Simulation summary

At the CCSD(T)//ωB97X-D3(BJ) level, the gas-phase dissociative ionization e⁻ + MnCpF → MnF + Cp⁺ + 2 e⁻ (remark: not checked against measurements) shows a thermodynamic threshold (T = 0 K) of 11.78 eV.
According to DD-RSH-CAM, Pt_{Mg} in cubic CdMg3Te4 (P-43m) (an ordered alloy) has a zero-phonon line (ZPL) for hole capture at q = -1 of 1.80 eV, a relaxation energy E_rel (hole capture, initial charge -1) of 0.31 eV, an average phonon energy ⟨ħω⟩ for hole trapping at a defect of charge -1 of 19 meV, a lower-bound Huang-Rhys factor for capture of a hole by the defect with charge -1 of 16.9, a classical energy barrier for hole capture by multiphonon emission at charge -1 of 1.77 eV and an emission peak energy for radiative hole capture in charge state -1 of 1.49 eV.
According to hybrid DFT (HSE06), Ir_{Al} in w-AlN (charge -1, spin 3/2, about C3v symmetry, nucleus: Al with 4 N at 1.88 to 1.90 Å, 5.3 Å from the atom with the most spin, mean of 6 alike) has a ²⁷Al CQ of 1.83 MHz, a ηQ of 0.38 and an atomic spin population (Voronoi partitioning) of 0.001 electrons.
At the HSE06 on r2SCAN geometries level, a Zn atom (bonded to 5 O; 3.41 Å from the defect) at interstitial H (charge +1; as a hydroxyl; nearest metals Ga at 2.5 Å, In at 2.6 Å, In at 2.6 Å, In at 2.9 Å and In at 3.1 Å) in amorphous 5:1:3 indium-gallium-zinc oxide (remark: such values missed their lab check; a learned potential made the glass) shows a nuclear quadrupole coupling constant C_Q of ⁶⁷Zn of -14.3 MHz.
According to rev-vdW-DF2, the band of the O-H stretch of OH bonded to Ga and In (one mode per cell) at the reacting site before the step O-H* + TiCl4 → O-TiCl3* + HCl on a-InGaZnO4 surface at a coverage of 6.9 OH/nm² (1.2 nm² cell) (remark: one small patch, and a learned potential made the glass) has an average bond length for the stretching mode of 0.975 Å.
According to PBEsol on HSE06 geometries, the F_{O}–Ge_{Y} complex in cubic Y2O3 (charge -1, spin 1/2, on the Y site with 6 O at a mean 2.28 Å, about C1 symmetry, nucleus: Ge with 2 O at 1.89 to 1.92 Å, part of the defect and with the most spin) has a nuclear quadrupole coupling constant CQ of ⁷³Ge of -35.6 MHz and an atomic spin population (Voronoi partitioning) of 0.492 electrons.
According to CCSD(T)//PBE0-D3(BJ), the gas-phase reaction IrI3 → IrI2 + I (remark: not checked against measurements; the program warned about an electronic state; a ground state's spin is unsure; spin-orbit coupling is treated only roughly) has an enthalpy of reaction at 298 K of 164.7 kJ mol⁻¹.
At the DFT (PBEsol) level, the band of the O-C stretch of CH3 bonded to O (the lower in wavenumber of 2 such; one mode per cell) at the reacting site after the step O-Hf(OMe)3* → O-HfH(OMe)2* + H2C=O (earlier: Hf(OMe)4 monomer binds at O-H and loses OMe as MeOH) on α-cristobalite SiO2(101) with 4.9 single silanols per nm² (1.6 nm² cell) (remark: not checked against measurements; another conformer than in r2SCAN+rVV10; the product may have lower forms) shows an infrared intensity I⊥ (per cell, field perpendicular to the surface plane) of 15 km/mol.
According to harmonic transition-state theory on RPBE//rev-vdW-DF2, the surface reaction MoO2I2_ads → MoOI2_ads + O_ads on Mo(321) with 7.2 × 10¹⁴ cm⁻² of preadsorbed CH3 (1.11 nm² cell) (remark: the saddle has no imaginary mode on a rigid slab; the layer rearranges into a higher form than its reference, and a lower one may exist; the search may have missed a lower arrangement of the layer; may be too fast, as any rise to the separated fragments isn't counted) has a log10 of the reactive uptake coefficient at 300 °C, excluding site blocking by the layer of -5.7.
According to RPBE on r2SCAN geometries, Os_{i} diffusion in orthorhombic RhSi (Pnma) (axes b < a < c) (remark: not checked against measurements) has a migration energy along [010] of 1.50 eV, an activation energy for migration within the (001) plane of 2.27 eV, a migration barrier in all three dimensions of 2.32 eV, a solution energy at the highest saddle point, relative to bulk Os of 4.85 eV, a relative energy of the true interstitial configuration, referenced to the most stable configuration with the atom on a host site of 0.43 eV and an activation energy for migration as a true interstitial, with no stop on a host atom's site of 1.74 eV.
According to r2SCAN-D4//ωB97X-D3(BJ), the reactant complex of the gas-phase abstraction Ti(N(CH3)2)2Cl2 + CH3 → Ti(N(CH3)2)2Cl + CH3Cl (doublet) (remark: not checked against measurements) has a ΔH(298 K) relative to separated reactants of -5.5 kJ mol⁻¹.
According to rev-vdW-DF2//r2SCAN+rVV10, the reaction H2S → SH* + H* (dissociative adsorption) on bare GaN(10-10) facet (0.99 nm² cell) (remark: not checked against measurements) has an energy change on going from the separated reactants to the product of -2.62 eV.
At the DFT (PBEsol) level, the band of the in-plane vibration of H bonded to three Ir (the lower in wavenumber of 2 such; one mode per cell) at the reacting site after the step SiHMe3 → SiMe3* + H* on bare (111)-oriented Ir (1.0 nm² cell) (remark: such values missed their lab check in r2SCAN+rVV10; the product may have lower forms) shows an ω_harm of 665 cm-1.
At the optB88-vdW//rev-vdW-DF2 level, the reaction Rh(acac)(cod)* → Rh(acac)* + cod* on Rh(100) (acac: acetylacetonate, cod: 1,5-cyclooctadiene) (remark: the same calculation in rev-vdW-DF2 missed its lab check; only an estimate, as no saddle converged) shows an energy barrier for the surface reaction from the adsorbed initial state of 1.94 eV and a transition-state energy relative to the gas-phase reactant of -1.29 eV.
According to ωB97M-V/SMD//B3LYP-D4, the aqueous oxidation of the Si-H bond of Si(SiH3)2(OH)-H (a cluster model of silicon) by H2O2 (3 further explicit waters, etchant at 1 mol/L, multistep oxidation) (remark: this method missed its lab check; the change with temperature is unreliable) has a log10 of the Eyring rate constant per bond (s⁻¹) at 80 °C and 1 M etchant of -7.6.
At the DFT (r2SCAN) level, an O atom (bonded to 3 Ga at 1.82 to 1.93 Å) in amorphous 1:4:1 indium-gallium-zinc oxide (defect-free, quenched sample 8) (remark: such values missed their lab check; a learned potential made the glass) shows a nuclear quadrupole coupling constant C_Q of ¹⁷O of 4.83 MHz and an asymmetry parameter η of the electric field gradient tensor of 0.46.
According to RPBE//rev-vdW-DF2, the reaction SiH2I2* → SiH2I* + I* on Si-terminated NbSi2(10-12) precovered with 5.2 I per nm² (1.53 nm² cell) (remark: a lower path, on which other bonds change too, may exist; it binds differently on the clean surface) has a change in apparent activation energy relative to the clean surface, both measured from the gas phase of 2.21 eV.
According to PBEsol ΔSCF on r2SCAN geometries, Co_{i} in 4H-SiC (P63mc) (4H polytype, charge -1, atom: C with 4 Si at 1.81 to 1.95 Å and 1 Co at 2.02 Å, 2.0 Å from the defect) (remark: such values missed their lab check) has a C 1s core-level shift relative to the same site in the perfect crystal of -0.34 eV and a C 1s binding energy minus its site-averaged value in the defect-free lattice of -0.36 eV.
According to DFT (r2SCAN), an In atom (bonded to 5 O; 3.43 Å from the defect) at an O vacancy holding two H (charge +2; as one H on metal and a hydroxyl; the missing O was bonded to 3 In and 1 Ga; nearest metals Ga at 1.8 Å, In at 2.2 Å, In at 2.5 Å, In at 2.8 Å and In at 3.6 Å) in amorphous 10:1:1 indium-gallium-zinc oxide (remark: such values missed their lab check, which had only other elements; a learned potential made the glass; includes a lasting rearrangement of the glass; the sign means little, as η is near 1) has a nuclear quadrupole interaction constant C_Q(¹¹⁵In) of 167 MHz and an asymmetry parameter η of the electric field gradient tensor of 0.95.
According to r2SCAN+rVV10, perovskite (SrZrO3)_8 containing 6 substitutional Hf at Zr positions (one quasi-random cell, stress-free, space group P21/m, pseudocubic axes a ≤ b ≤ c) (remark: not checked against measurements) has a cell parameter a of 4.076 Å, a lattice constant b of 4.084 Å, a unit cell parameter c of 4.084 Å, a formula unit volume Vfu of 67.99 Å^3, an average bond angle at the anions bridging octahedra of 157.0 degrees and a maximum deviation of the cell angles from 90° of 0.3 degrees.
At the ωB97M-V/C-PCM//B3LYP-D4 level, the cluster-model (Si10, H-capped, (100)-like) edge SiH(OH)-Si bond under oxidation by H2O2 with F⁻ in aqueous solution (3 further explicit waters, etchant at 1 mol/L, its parts already together, multistep oxidation) (remark: this method missed its lab check) shows a Gibbs energy change ΔG for forming the prereaction complex from the separated reactants at 25 °C of 13.2 kJ mol⁻¹, a ΔG(separated reactants → TS1) for Si-O formation with 2 H transfers at 25 °C of 58.8 kJ mol⁻¹, a ΔGIM relative to the sum of the isolated reactants (adduct intermediate, T = 25 °C) of 46.1 kJ mol⁻¹, a Gibbs free energy of TS2 (Si–O bond formation, Si–Si and O–O bond cleavage, 2 H transfers) relative to the separated reactants at 25 °C of 50.5 kJ mol⁻¹ and a Gibbs free energy change from the separated reactants to the product complex at 25 °C of -488.4 kJ mol⁻¹.
According to r2SCAN-D4/SMD//B3LYP-D4 with no outer waters and a literature proton hydration energy, the aqueous half-reaction [Fe(C10H12N2O8)(H2O)]⁻ + e⁻ ⇌ [Fe(C10H12N2O8)]²⁻ + H2O (ligand, in any protonation state: ethylenediaminetetraacetate) (remark: the same calculation in ωB97M-V/SMD missed its lab check; the method's mean absolute error on like measurements is 0.26 V) has a standard reduction potential on the SHE scale of -0.54 V.
According to r2SCAN with half a core hole, an O atom (neighbours In at 2.05 Å (which has 5 O), In at 2.06 Å (5 O), In at 2.16 Å (6 O); 2.6 Å from the defect) at an O vacancy (charge +2; the missing O was bonded to 4 In; nearest metals In at 2.3 Å, In at 2.4 Å, In at 2.5 Å, In at 2.8 Å and In at 3.0 Å) in amorphous indium gallium oxide with an atomic In:Ga ratio of 2:1 (remark: such values missed their lab check; a learned potential made the glass) has an O K-edge absorption onset shift relative to the same atom without the defect of -0.21 eV and a shift in the center of gravity of the O K-edge absorption relative to the same atom without the defect of 0.01 eV.
At the LAK on r2SCAN geometries level, a Ga atom (bonded to 4 O; 3.43 Å from the defect) at an O vacancy (charge 0; the missing O was bonded to 2 Ga and 2 Zn; nearest metals Ga at 1.6 Å, Ga at 1.8 Å, Zn at 2.5 Å, Zn at 2.6 Å and Zn at 2.8 Å) in amorphous gallium zinc oxide with an atomic Ga:Zn ratio of 2:1 (remark: such values missed their lab check; a learned potential made the glass) shows a ⁷¹Ga quadrupolar coupling constant C_Q of 10.5 MHz.
According to DFT (r2SCAN), decohesion between adjacent (110) planes in cubic SrF2 (Fm-3m) (fluorite-type structure, cut between atomic planes 2.05 Å apart, with Sr and F outermost on both sides) has an unrelaxed separation energy at an opening displacement of 1.05 Å of 0.848 J/m2, an unrelaxed separation energy at an opening displacement of 1.4 Å of 1.065 J/m2, an unrelaxed separation energy at an opening displacement of 1.9 Å of 1.255 J/m2, an unrelaxed separation energy at an opening displacement of 2.6 Å of 1.384 J/m2, an unrelaxed separation energy at an opening displacement of 3.6 Å of 1.448 J/m2 and an ideal work of separation (rigid, fully separated) of 1.473 J/m2.
According to HSE06 ΔSCF on r2SCAN+rVV10 geometries, a surface O atom (bonded to 2 Hf, and to Ga of the adsorbate; 0.3 Å below the adsorbate-free surface's top heavy atom) beside intact adsorbed GaMe3 on clean monoclinic HfO2(001) slab (coverage 0.95 per nm²) (remark: its lab check passed, but had no case like this; the surface is metastable, as it has a lower form) has an O 1s BE (vs. E_vac of the adsorbate-free surface, one-point calibration to experiment) of 535.51 eV and a XPS chemical shift of O 1s from the substrate component of -0.54 eV.
According to PW6B95-D3(BJ)//ωB97X-D3(BJ), the reactant complex of the gas-phase ligand exchange In(C2H5)(CH3)2 + Zn(C2H5)2 → In(C2H5)2(CH3) + Zn(C2H5)(CH3) (singlet) (remark: not checked against measurements) has a ΔH(298 K) relative to separated reactants of -30.1 kJ mol⁻¹.
At the HSE06 on r2SCAN geometries level, an O atom (bonded to 1 In and 3 Zn; to 1 In and 2 Zn without the defect; 2.68 Å from the defect) at interstitial H (charge -1; as H on metal; nearest metals Zn at 1.9 Å, In at 1.9 Å, Zn at 2.2 Å, Zn at 2.5 Å and Zn at 3.2 Å) in amorphous 1:1:4 indium-gallium-zinc oxide (remark: such values missed their lab check; a learned potential made the glass; usually not the lowest form at this charge; includes a lasting rearrangement of the glass) shows a nuclear quadrupole coupling constant C_Q of ¹⁷O of -2.58 MHz.
According to DFT (r2SCAN), an In atom (bonded to 5 O; to 6 O without the defect; 2.52 Å from the defect) at an O vacancy (charge 0; the missing O was bonded to 3 In; nearest metals In at 1.7 Å, In at 2.1 Å, In at 2.5 Å, In at 3.1 Å and In at 3.1 Å) in amorphous In-Ga-Zn oxide (In:Ga:Zn = 4:1:1) (remark: such values missed their lab check, which had only other elements; a learned potential made the glass; it may ionize in a larger cell) has a nuclear quadrupole interaction constant C_Q(¹¹⁵In) of 102 MHz and an asymmetry parameter η of the electric field gradient tensor of 0.62.
At the HISS level, a vacant O site near the interface of Al-doped HfO2/SiO2 on Si(001) (0.2 Å into the amorphous HfO2 from interface 3, the second interface of SiO2 with HfO2, total charge +1, reaction: H in the O vacancy → the vacancy + H on a nearby anion) (remark: one path at one site in one model; an end point may not be fully relaxed; the path dips below its end; the products have a lower arrangement; not checked against measurements) shows an energy change of the reaction (products minus reactants) of 1.79 eV.
At the DFT (r2SCAN) level, P_{i} in cubic Al8SbAs7 (F-43m) (an ordered alloy) shows a Q_Bader(P), q = +1 of -0.97 e and a Q_Bader(P), q = -1 of -1.62 e.
At the DFT (r2SCAN) level, the Ti_{Ga}–Va_{Ga} complex in beta-Ga2O3 (C2/m) (charge -2, on the Ga site with 4 O at 1.84 to 1.87 Å, atom: O with 2 Ga at 1.83 to 1.93 Å and 1 Ti at 1.99 Å, 1.8 Å from the defect) shows a ground-state Bader charge of O of -1.27 e and a Bader charge difference Δq of O (defective minus pristine crystal) of 0.03 e.